PET-MAD-S 1.6+D3(BJ) (machine-learned potential) gives tetragonal ordered Sn0.5Si0.5S2 (space group P-4m2) a volume of 23.3 Å³ per atom.

rVV10 predicts that orthorhombic CdSn5O6 (space group Pmm2) has a volume of 18.4 Å³ per atom.

PBE predicts that trigonal GdSc4In3O12 (space group P3m1) has a density of 5.911 g/cm³, a mean distance to the nearest neighbour of 2.164 Å, a lattice constant a of 3.449 Å, a lattice constant c of 23.82 Å, a mean distance from Gd to its 7 nearest neighbours of 2.391 Å and a mean distance from In to its 7 nearest neighbours of 2.327 Å.

PBEsol gives tetragonal Ti4CN (space group I-4m2) a lattice constant a of 4.159 Å, a lattice constant c of 8.804 Å, a density of 4.744 g/cm³, a mean distance to the nearest neighbour of 2.057 Å and a shortest distance between two atoms of 2.046 Å.